{"formula": "LaFeS3", "sg": "Pm-3m", "xc": "DFT (PBE)", "average DOS within approximately ±0.2 eV of the Fermi level [states/eV per atom]": 0.735, "spin polarisation near the Fermi level [%]": -68.66, "maximum site-projected spin moment [μB]": 2.449}